DFT results

Within RPBE ΔSCF on r2SCAN+rVV10 geometries, a surface Ti atom (bonded to 5 N, and to Cl of the adsorbate; 0.1 Å above the adsorbate-free surface's top heavy atom) beside the adsorbed product of the step TiCl4 → TiCl3* + Cl* on clean TiN(100) (θ = 0.86 nm⁻²) (remark: its lab check passed, but had no case like this; not fully relaxed in its magnetic state; the product may have lower forms) is found to have a Ti 2p3/2 CLS relative to the substrate component of 0.50 eV.